{"compound": "orthorhombic Bi2O7Sr2", "space_group": "Imma", "method": "hybrid DFT (HSE06)", "formation energy [eV per atom]": -1.7}